crystal & system & theory & remark & ε(+2/0) − E$_{VBM}$, 4H-SiC [eV] \\
\hline
O vacancy with added 2 H near the interface of SiO2 on the polar faces of 4H-SiC & 2.6 Å into the a-SiO$_{2}$ from interface 1, (0001) Si face of 4H-SiC in contact with SiO$_{2}$ & HISS & one site in one model; includes a wider rearrangement of the stack; its rebonding leaves an atom further out short of a bond; the same calculation in HSE06 missed its lab check & 1.27 \\